DFT results

When CoN (space group F-43m) is calculated with vdW-DF-cx, the near-Fermi-level density of states (DOS, window half-width ≈ 0.2 eV) is 0.736 states/eV per atom and the mean carrier speed at the Fermi energy is 4.959 10⁵ m/s. When a 2D form of rhombohedral PtTe (space group #166) (4 layers) is calculated with r²SCAN+D3(BJ), the cleavage energy is 0.77 J m-2. We ran r²SCAN on rhombohedral ordered Sn0.5Ge0.3Si0.2 (space group #160) and found that its near-Fermi-level density of states (DOS, window half-width ≈ 0.4 eV) is 0.090 states/eV per atom. We ran GGA-PBEsol on the (11-20) surface of PdTeSe (space group P3m1) (5.9 Å film) and found that its mean nearest-neighbor separation is 2.519 Å, its film thickness t from the outermost nuclear positions is 3.728 Å and its closest atom–atom distance is 2.432 Å.